Calculated properties

* WMoS3Se, sheet, -2% uniaxial strain in its plane, at right angles to a shortest lattice vector: DFT-PBEsol (remark: doubtful) effective mass of electrons 0.64 m0
* V2GaC [P63/mmc], +2% biaxial strain in the (0001) plane, other dimensions held: r2SCAN+D3(BJ)-ATM+SOC density of electronic states g(E) within roughly 0.2 eV on either side of the Fermi level 0.569 states/eV per atom, strain-induced change in total energy 12.10 meV atom⁻¹, mean in-plane stress σ_∥ (positive = tensile) 8.045 GPa
* Sr3Al2O6 [R-3c]: DFT-r2SCAN effective mass of electrons 0.45 m0
* Ba5Bi2OTe [P4/mmm]: DFT-HSE06 theoretical minimum direct energy gap 0.996 eV, G_H 19.12 GPa, VRH Young's modulus 47.96 GPa, elastic constant C11 63.91 GPa, elastic constant C12 19.72 GPa, elastic constant C13 17.27 GPa
* P4Te3 [R-3m]: r2SCAN+D3(BJ) formation energy 0.24 eV/atom
* RbFeO6I [P312], under 10 GPa: AM05+U net magnetization 0.44 Bohr magnetons per atom
* ZrZn2Ga [P63/mmc]: r2SCAN-L density of electronic states g(E) within roughly 0.2 eV on either side of the Fermi level 0.657 states/eV per atom
* V2AlC MAX phase [P6_3/mmc], biaxially strained by -1.6% in the (11-20) plane: DFT-r2SCAN unit-cell parameter a 2.859 Å, c-axis lattice parameter 12.91 Å, mass density 5.055 g/cc, average nearest-neighbour interatomic distance 2.165 Å, shortest V nearest-neighbour distance 1.992 Å, distance from V to its farthest first-shell neighbor 2.011 Å [experiment: unstrained V2AlC (211 MAX phase, P63/mmc): density = 4.82 g/cm³ (theoretical density from lattice parameters); unstrained V2AlC (MAX phase, P63/mmc): a = 2.91, c = 13.19 Å]
* FeCo2B [Pnma], biaxially strained by +1% in the (100) plane: TASK density of electronic states g(E) within roughly 0.4 eV on either side of the Fermi level 0.623 states/eV per atom, electron spin polarization in an energy window around E_F -60.29 %
* YAl3O6 [R-3]: DFT-PBEsol directionally averaged hole effective mass (harmonic mean) 1.358 m0, G_H 104.5 GPa, VRH Young's modulus 262.4 GPa, elastic constant C11 399.9 GPa, elastic constant C12 132.9 GPa
* Ga5N2P2As [C2], Imm2 atomic arrangement: PET-OMat-S+D3(BJ) (machine-learned potential) volume 16.7 Å³ per atom
* BaCuAs [I4_1md]: DFT-r2SCAN (remark: doubtful: the gap is so narrow that the bands may be inverted) directionally averaged hole effective mass (harmonic mean) 0.373 m0
* NbIr2Co [P4/mmm]: DFT-PBEsol Θ_D (elastic) 470.0 K
* AgCu5P [P4/mmm]: AM05 (remark: doubtful: it includes the strain energy of another functional's geometry) formation energy 0.01 eV/atom
* Y2PdCu3Ga4 [P-4m2]: DFT-HSE06 density of electronic states g(E) within roughly 0.2 eV on either side of the Fermi level 0.393 states/eV per atom
* Ag3In [I4/mmm], -0.8% [001] uniaxial strain: DFT-r2SCAN average lateral strain 0.343 %